the P21/c ZrO2 (11-1)/P21/c HfO2 (11-1) interface was studied in r²SCAN+rVV10, where its work of separation equals 2.83 J m⁻², its shortest film–substrate distance equals 2.05 Å and its interfacial dipole equals -0.248 eV. the Fm-3m ZrN (100)/R-3c IrF3 (01-12) interface was studied in r²SCAN+rVV10 (remark: this method failed a lab check: work of separation), where its work of separation equals 2.65 J m⁻². the P63/mmc Lu (0001)/Fddd TiSi2 (001) interface was studied in r²SCAN+rVV10, where its work of separation equals 3.17 J m⁻², its shortest film–substrate distance equals 2.65 Å and its work function difference (Lu minus TiSi2) equals -0.0616 eV. Within r²SCAN+rVV10, the Fm-3m PrN (100)/Amm2 BaTiO3 (100) interface is found to have a work of separation of 1.45 J m⁻², a shortest film–substrate distance of 1.87 Å and an interfacial dipole of -2.15 eV. Fm-3m NaBr(100) on I4/mmm Ca4Bi2O(001) was studied in r²SCAN+rVV10, where its work of separation equals 0.304 J m⁻², its shortest film–substrate distance equals 3.09 Å and its interfacial dipole equals -0.705 eV. the Fddd TiSi2 (111)/Pm-3m TbMg (100) interface was studied in r²SCAN+rVV10, where its work of separation equals 3.12 J m⁻², its shortest film–substrate distance equals 2.69 Å and its work function difference (TiSi2 minus TbMg) equals 1.66 eV. Within r²SCAN+rVV10, Fm-3m Rh(100) on P-3m1 Ho2O2Se(01-11) (remark: this method failed a lab check: work of separation) is found to have a work of separation of 1.83 J m⁻². Ag(001) on Mo2N(101) (anti-anatase structure) was studied in r²SCAN+rVV10, where its work of separation equals 2.01 J m⁻², its work of adhesion (capped at twice the metal surface energy) equals 2.01 J m⁻², its θc equals 56.3 ° and its separation between the metal and substrate slabs equals 2.03 Å.